DFT results

CdMgZn2Te4 [Pmm2] (+1.5% uniaxial strain along [010]) was studied in MACE-MPA-0 (machine-learned potential), where its E_strain equals 0.958 meV atom⁻¹ and its stress along the uniaxial loading direction (positive for tension) equals 0.619 GPa.
Ga5AlP6 [Cm] (+2% biaxial strain in the (001) plane, other dimensions held) was studied in PET-OMAD-S+D3(BJ) (machine-learned potential), where its E_strain equals 9.798 meV atom⁻¹ and its average of the two in-plane principal stresses (tension taken as positive) equals 3.828 GPa.
B2 cobalt aluminide (+1% biaxial strain in the (001) plane) was studied in CHGNet 0.3.0 (machine-learned potential), where its E_strain equals 1.388 meV atom⁻¹ and its average of the two in-plane principal stresses (tension taken as positive) equals 1.813 GPa.
Within rigid-ion Morse (force field), GeSiO4 [I41md, no. 109] (+1% biaxial strain in the (001) plane) is found to have an E_strain of 2.394 meV atom⁻¹ and an average of the two in-plane principal stresses (tension taken as positive) of 4.205 GPa.
WTi3Si4 [Pmm2] (-1.5% uniaxial strain along [001]) was studied in PBEsol, where its E_strain equals 0.988 meV atom⁻¹ and its stress along the uniaxial loading direction (positive for tension) equals -1.624 GPa.
Within PBE, spinel cadmium indium selenide (+2.4% uniaxial strain along [111], other dimensions held) is found to have an E_strain of 3.849 meV atom⁻¹ and a stress along the uniaxial loading direction (positive for tension) of 1.966 GPa.
Within PET-OMat-S (machine-learned potential), the Ru-Rh compound RuRh [R-3m, no. 166] (-2.25% biaxial strain in the (11-20) plane, other dimensions held) is found to have an E_strain of 31.60 meV atom⁻¹ and an average of the two in-plane principal stresses (tension taken as positive) of -17.23 GPa.
the Ti-W-Ru compound Ti2WRu3 [Cmmm, no. 65] (-1.5% uniaxial strain along [100]) was studied in PET-MAD-S 1.6 (machine-learned potential), where its E_strain equals 2.070 meV atom⁻¹ and its stress along the uniaxial loading direction (positive for tension) equals -2.950 GPa.
NaLiCu2Se2 (sodium lithium copper selenide) [Immm, no. 71] (+1% biaxial strain in the (001) plane) was studied in PBEsol, where its E_strain equals 0.480 meV atom⁻¹ and its average of the two in-plane principal stresses (tension taken as positive) equals 0.305 GPa.
Within PBEsol, SnGa2O4 (tin gallium oxide) [Ama2, no. 40] (+6.75% shear strain between [001] and [100]) is found to have an E_strain of 7.232 meV atom⁻¹ and a σ_shear of 2.335 GPa.
Within r²SCAN, SnSi7C8 [P3m1] (+0.8% biaxial strain in the (0001) plane) is found to have an E_strain of 2.360 meV atom⁻¹ and an average of the two in-plane principal stresses (tension taken as positive) of 4.348 GPa.
CuPt-ordered InAlP2 [R3m, no. 160] (-3% biaxial strain in the (0001) plane) was studied in LDA, where its E_strain equals 21.73 meV atom⁻¹ and its average of the two in-plane principal stresses (tension taken as positive) equals -5.305 GPa.
Within r²SCAN, Ge2SSe3 [C2, no. 5] (+2.4% biaxial strain in the (001) plane) is found to have an E_strain of 3.613 meV atom⁻¹ and an average of the two in-plane principal stresses (tension taken as positive) of 0.945 GPa.
Within PET-OMat-S (machine-learned potential), Ba2TiSnO6 (barium titanium tin oxide) [Pmm2, no. 25] (+1.5% uniaxial strain along [001], other dimensions held) is found to have an E_strain of 1.597 meV atom⁻¹ and a stress along the uniaxial loading direction (positive for tension) of 2.353 GPa.
A sheet of PbZnSe2 (+4.5% biaxial strain in its plane) was studied in PET-OMat-S+D3(BJ) (machine-learned potential), where its E_strain equals 31.07 meV atom⁻¹ and its average in-plane stress (tensile positive) equals 2.867 N/m.
Within SevenNet-l3i5 (machine-learned potential), a nanosheet of TiTaS2Te2 (+1% biaxial strain in its plane) is found to have an E_strain of 1.383 meV atom⁻¹ and an average in-plane stress (tensile positive) of 0.596 N/m.